Computed values

r²SCAN+rVV10 run on vitreous TiO2, reaction Ti-O + HCl → Ti-Cl + H-O of one molecule with one Ti-O bond, final state of the reaction at one typical site: 2.02 Å bond, attacked Ti with 6 O neighbors, leaving O with 3 Ti neighbors, angles to the bond 101° and 138° (remark: a learned potential made the glass; other bonds change too; the molecule splits at another bond first; the attacked bond doesn't fully break) finished: net charge on the attacked Ti by Bader partitioning = 2.30 e, net atomic charge of the leaving O from Bader analysis = -1.29 e, net atomic charge of the molecule's Cl from Bader analysis = -0.64 e, atoms-in-molecules (AIM) net charge of the transferred hydrogen = 0.64 e